rev-vdW-DF2//r²SCAN+rVV10 run on slab of AlN(0001) passivated with OH on ¾ of its uppermost Al atoms and H2O on the remaining ¼, at an added HF coverage of 6.0 per nm², removal of one surface atom as NH3(g), A = 1.00 nm² per surface cell (remark: not checked against measurements; a rebuilt layer, which a real surface needn't reach; an upper bound; the polar slab has an unscreened field; the starting surface has a lower form) finished: removal energy (at the easiest site found, with any ligands taken from the surface) = 0.73 eV
rev-vdW-DF2//r²SCAN+rVV10 run on Ge(111), each top Ge atom capped by one Cl, after adsorption of 6.4 Cl nm⁻², removal of one surface atom as GeCl4(g), A = 1.25 nm² per surface cell (remark: not checked against measurements; a rebuilt layer, which a real surface needn't reach; an upper bound) finished: removal energy (at the easiest site found, with any ligands taken from the surface) = 0.83 eV
HSE06//r²SCAN+rVV10 run on H-passivated 4H-SiC(0001), one H on each outermost Si, after 4.1 HF per nm² have been taken up, removal of one surface atom as SiHF2(g), A = 0.98 nm² per surface cell (remark: not checked against measurements; a rebuilt layer, which a real surface needn't reach; an upper bound; on the hexagonally stacked one of this polytype's two terraces) finished: removal energy (at the easiest site found, with any ligands taken from the surface) = 3.89 eV
RPBE//r²SCAN+rVV10 run on initially bare anatase TiO2(001) surface at an adsorbed HF coverage of 10.9 nm⁻², removal of one surface atom as TiF4(g), A = 1.28 nm² per surface cell (remark: not checked against measurements; a rebuilt layer, which a real surface needn't reach; an upper bound; the starting surface has a lower form) finished: removal energy (at the easiest site found, with any ligands taken from the surface) = 0.97 eV